Compound & Space group & Theory & Formation energy [eV per atom] \\
\hline
BiCuOS & P4/nmm & DFT (r2SCAN) & -0.77 \\